Calculated properties

Compound; Symmetry; Case; Method; Calculated band gap [eV]
IrMoO5; Amm2; -; PBEsol+DMFT; 0.00
C6H8O2; C2/c, no. 15; at 2 GPa; r2SCAN+D3(BJ); 2.59